- trigonal Hf1 I1 P1 (P3m1, trigonal): PET-MAD-S 1.6+D3(BJ) (machine-learned potential) GH 22.04 GPa, Hill Young's modulus EH 53.08 GPa, C11 96.75 GPa, C12 17.06 GPa, C13 7.53 GPa, C33 39.21 GPa
- tetragonal Pb4 S1 Se3 (P4/mmm, tetragonal): DFT-PBEsol (remark: without LO-TO splitting) maximum zone-center phonon frequency (no LO-TO splitting) 173 cm⁻¹
- monoclinic Hf1 O6 Zr2 (C2, monoclinic), -1% uniaxial strain along [001]: DFT-PBE (remark: doubtful) directional harmonic mean hole mass ⟨1/mh*⟩⁻¹ 2.154 m_0
- Al2GaAs3 (I-4m2): DFT (LDA) formation energy from the elements -0.42 eV per atom
- orthorhombic Br1 F3 (Cmc2_1, orthorhombic): r²SCAN+rVV10 (remark: doubtful: it relaxed to a cell whose proportions differ from the given one's by over 8%) directional harmonic mean hole mass ⟨1/mh*⟩⁻¹ 1.696 m_0
- hexagonal Cd1 Hg1 S2 (P6_3mc, hexagonal): DFT-PBEsol C44 13.71 GPa, νH 0.375, longitudinal sound speed in the polycrystalline material 3.650 km/s, shear sound speed (polycrystalline) 1.630 km/s, ΘD (elastic) 186.9 K
- hexagonal C2 Si1 Zr1 (P6_3mc, hexagonal): PET-MAD-S 1.6 (machine-learned potential) lowest optical-branch frequency at the BZ center (negative for an imaginary mode) 82.29 cm⁻¹
- LiNbO3-type MnSnO3: DFT-PBEsol (remark: not the ground state) magnetic moment 0.99 Bohr magnetons per atom
- tetragonal Pb2 Pd1 (I4/mcm, tetragonal): DFT-r2SCAN theoretical band gap Eg 0.00 eV; vs experiment: band gap = 0 eV (C16, a metal, no gap)
- trigonal Se5 Te3 W4 (P3m1, trigonal), +0.75% biaxial strain in the (0001) plane: PET-MAD-S 1.6+D3(BJ) (machine-learned potential) average volume per atom 22.6 Å³ per atom
- orthorhombic Cd1 In1 (Pmmn, orthorhombic), -1.5% biaxial strain in the (001) plane: DFT-PBEsol (remark: doubtful) avg. Fermi velocity vF 11.75 10⁵ m/s, strain energy per atom 1.351 meV/atom
- hexagonal Te1 Zn1 (P6_3mc, hexagonal): HSE06@PBE theoretical minimum vertical band gap 1.927 eV; vs experiment: Te1 Zn1 (cubic, F-43m): band gap = 2.25 eV (300 K)